DFT results

MS-PBEl run on NaAlHfPbO6 in R3, No. 146 finished: cell volume per atom = 12.1 Å³/atom
r2SCAN meta-GGA run on delafossite silver aluminate in R-3m, No. 166, at 3 GPa finished: wavenumber of the lowest-lying optical phonon at the Brillouin zone centre (negative if imaginary) = 94.67 cm^-1, Tr(κL)/3 at 300 K = 52.41 W/(m K), lattice thermal conductivity perpendicular to the c axis at 300 K = 56.03 W/(m K), lattice thermal conductivity in the c direction at 300 K = 45.15 W/(m K), lattice thermal conductivity (κxx + κyy + κzz)/3 at 300 K with one isotope per element = 53.08 W/(m K)
HSEsol run on Y2HfN3 in C2/m finished: computed band gap = 0.00 eV
PET-OMat-S (machine-learned potential) run on Li2ScGaTe4 in I-4 finished: C44 = 11.24 GPa, Poisson's ratio (Hill) = 0.352, polycrystalline longitudinal sound velocity = 2.941 km s⁻¹, polycrystalline transverse sound velocity = 1.405 km s⁻¹, θD from elastic constants = 147.2 K
HSE06 hybrid DFT run on lanthanum nickel carbide (La2NiC2) in I4/mmm, No. 139 finished: C33 = 195.3 GPa, C44 = 20.80 GPa, Poisson's ratio (Hill) = 0.331, polycrystalline longitudinal sound velocity = 4.779 km s⁻¹, polycrystalline transverse sound velocity = 2.404 km s⁻¹, θD from elastic constants = 302.5 K
r2SCAN meta-GGA run on ordered Mg0.25Cd0.75Se in R3m, No. 160 finished: theoretical density = 4.986 g/cm^3, mean nearest-neighbor separation = 2.624 angstrom, length of lattice vector a = 4.306 angstrom, unit cell dimension c = 42.15 angstrom, average distance from the Se site to its 4 nearest neighbors = 2.637 angstrom
DFT (PBEsol) run on Ga2Al2BP5 in R3m, No. 160, +0.5% (10-10) biaxial strain finished: energy relative to the unstrained structure = 0.567 meV atom⁻¹, average in-plane stress (tensile positive) = 0.975 GPa
PET-OMAD-S (machine-learned potential) run on ruthenium palladium silicide (RuPdSi2) in P4/mmm, No. 123 finished: heat of formation = -0.47 eV atom⁻¹